NiV (space group P4/mmm), (110) slab, 5.3 Å film by r2SCAN -> DOS near E$_F$ (about ±0.2 eV) 1.040 states/eV per atom
CoBaSi$_2$ (space group Pmmn) by PBEsol (remark: without LO-TO splitting) -> highest Γ-point phonon frequency 402 1/cm
Ga$_{10}$NiLa$_2$ (space group I4/mmm), (101) slab, 12.7 Å film by PBEsol -> surface energy per unit area 1.00 J/m^2
WRh3 (space group Pmmn) by HSEsol -> computed electronic band gap 0.00 eV